{"formula": "Ag2CuIn", "sg": "P4/mmm", "xc": "GGA-PBEsol", "computed Eg [eV]": 0.00}